Computed values

compound & space group & system & theory & result \\
\hline
Li2Sb2O3Te3 & R3 & -3% uniaxial strain along [0001] & DFT (PBEsol) & density of states within about 0.2 eV of the Fermi level 0.089 states/eV per atom; energy relative to the unstrained cell 3.929 meV/atom; uniaxial stress, positive in tension -1.888 GPa \\
ScRh3C & Pm-3m, #221 & on the lattice of ErRh3C & hybrid DFT (HSE06) & calculated band gap 0.00 eV \\